monoclinic HfO₂ (space group P2₁/c), Nb_Hf–v_O center, O site with Hf coordination number 4 and average bond distance 2.20 Å, supercell moment 1 μB for charge 0, 2 μB for charge -1
functional: HISS
remark: such values missed their lab check
relaxation energy (charge 0, from the geometry of charge -1): 0.85 eV
Huang Rhys factor (charge 0, from the geometry of charge -1): 16
effective phonon energy (charge 0, along the 0/-1 configuration coordinate): 46 meV
relaxation energy (charge -1, from the geometry of charge 0): 0.83 eV
Huang Rhys factor (charge -1, from the geometry of charge 0): 16
effective phonon energy (charge -1, along the 0/-1 configuration coordinate): 45 meV

C (space group Fd-3m), Sb_C center, net spin moment: 0 μB for charge +1, 1 μB for charge 0
functional: DD-r²SCAN
remark: such values missed their lab check
relaxation energy (charge +1, from the geometry of charge 0): 0.25 eV
Huang Rhys factor (charge +1, from the geometry of charge 0): 6.4
effective phonon energy (charge +1, along the +1/0 configuration coordinate): 40 meV
relaxation energy (charge 0, from the geometry of charge +1): 0.10 eV
Huang Rhys factor (charge 0, from the geometry of charge +1): 3.2
effective phonon energy (charge 0, along the +1/0 configuration coordinate): 31 meV

beta-N₄Si₃ (space group P6₃/m), Nᵢ center, spin-polarized, total moment 1 μB at charge state 0 and 0 μB at charge state -1, not the lowest-energy structure but a metastable one at charge state 0
functional: HISS
remark: such values missed their lab check
relaxation energy (charge 0, from the geometry of charge -1): 1.65 eV
Huang Rhys factor (charge 0, from the geometry of charge -1): 33
effective phonon energy (charge 0, along the 0/-1 configuration coordinate): 45 meV
relaxation energy (charge -1, from the geometry of charge 0): 1.74 eV
Huang Rhys factor (charge -1, from the geometry of charge 0): 30
effective phonon energy (charge -1, along the 0/-1 configuration coordinate): 54 meV

4H-CSi, B_C center, at the k site of C, total magnetic moment 1 μ_B for q = 0 and 0 μ_B for q = -1
functional: HISS
remark: such values missed their lab check
relaxation energy (charge 0, from the geometry of charge -1): 0.45 eV
Huang Rhys factor (charge 0, from the geometry of charge -1): 6.2
effective phonon energy (charge 0, along the 0/-1 configuration coordinate): 66 meV
relaxation energy (charge -1, from the geometry of charge 0): 0.53 eV
Huang Rhys factor (charge -1, from the geometry of charge 0): 6.5
effective phonon energy (charge -1, along the 0/-1 configuration coordinate): 76 meV

GaInO₄Zn (space group P2/m), v_Ga center, ordered cation arrangement, net magnetization 1 μB (q = -2), 0 μB (q = -3)
functional: HISS
remark: one charge is never the lowest (negative U); the same atoms are lower as another defect; such values missed their lab check
relaxation energy (charge -2, from the geometry of charge -3): 1.27 eV
Huang Rhys factor (charge -2, from the geometry of charge -3): 50
effective phonon energy (charge -2, along the -2/-3 configuration coordinate): 22 meV
relaxation energy (charge -3, from the geometry of charge -2): 1.50 eV
Huang Rhys factor (charge -3, from the geometry of charge -2): 44
effective phonon energy (charge -3, along the -2/-3 configuration coordinate): 30 meV

GaN, Nᵢ center, net spin moment: 1 μB for charge 0, 0 μB for charge -1
functional: r2SCAN
remark: such values missed their lab check
relaxation energy (charge 0, from the geometry of charge -1): 0.67 eV
Huang Rhys factor (charge 0, from the geometry of charge -1): 12
effective phonon energy (charge 0, along the 0/-1 configuration coordinate): 49 meV
relaxation energy (charge -1, from the geometry of charge 0): 0.67 eV
Huang Rhys factor (charge -1, from the geometry of charge 0): 12
effective phonon energy (charge -1, along the 0/-1 configuration coordinate): 48 meV

Si, B_Si–v_Si center, net spin moment: 0 μB for charge +1, 1 μB for charge 0
functional: r2SCAN
remark: such values missed their lab check
relaxation energy (charge +1, from the geometry of charge 0): 0.13 eV
Huang Rhys factor (charge +1, from the geometry of charge 0): 9.9
effective phonon energy (charge +1, along the +1/0 configuration coordinate): 13 meV
relaxation energy (charge 0, from the geometry of charge +1): 0.14 eV
Huang Rhys factor (charge 0, from the geometry of charge +1): 12
effective phonon energy (charge 0, along the +1/0 configuration coordinate): 12 meV

low quartz (O₂Si), Zr_Si center, net spin moment: 0 μB for charge 0, 1 μB for charge -1
functional: HISS
remark: the same atoms are lower as another defect; from an extrapolated curve; such values missed their lab check
relaxation energy (charge -1, from the geometry of charge 0): 1.75 eV
Huang Rhys factor (charge -1, from the geometry of charge 0): 55

diamond-cubic Ge (space group Fd-3m), N on Ge's site next to Si on Ge's site, net spin 1 μB at charge 0 and 0 μB at charge -1
functional: r2SCAN
remark: from an extrapolated curve; such values missed their lab check
relaxation energy (charge 0, from the geometry of charge -1): 0.23 eV
Huang Rhys factor (charge 0, from the geometry of charge -1): 16

alpha-Al2O3 (space group R-3c), Hf on Al's site, net spin 0 μB at charge +1 and 1 μB at charge 0
functional: HSE06
remark: such values missed their lab check
relaxation energy (charge +1, from the geometry of charge 0): 1.11 eV
Huang Rhys factor (charge +1, from the geometry of charge 0): 14
effective phonon energy (charge +1, along the +1/0 configuration coordinate): 67 meV
relaxation energy (charge 0, from the geometry of charge +1): 1.10 eV
Huang Rhys factor (charge 0, from the geometry of charge +1): 14
effective phonon energy (charge 0, along the +1/0 configuration coordinate): 66 meV